[DFT-LDA] Li₂Zn₂AsP (P4̄m2): crystallographic density Dx = 4.494 g/cm3, mean nearest-neighbor separation = 2.452 Å, average distance from P to its 8 nearest neighbors = 2.447 Å, average distance from As to its 8 nearest neighbors = 2.489 Å
[DFT (PBEsol)] Sn2S3Te (R-3m): crystallographic density Dx = 5.008 g/cm3, mean nearest-neighbor separation = 2.640 Å, lattice parameter a = 7.722 Å, c-axis lattice parameter = 17.77 Å, average distance from Te to its 3 nearest neighbors = 2.897 Å
[DFT (PBEsol)] body-centered cubic Au (remark: doubtful): crystallographic density Dx = 18.84 g/cm3 [lab value: Au (Fm-3m): density = 19.3 g/cm³ (pure)]
[DFT (PBE)] Al3InGa4As8 (P3m1): crystallographic density Dx = 4.588 g/cm3, mean nearest-neighbor separation = 2.492 Å, lattice parameter a = 8.170 Å, c-axis lattice parameter = 6.724 Å, average distance from In to its 4 nearest neighbors = 2.630 Å, average distance from Al to its 4 nearest neighbors = 2.481 Å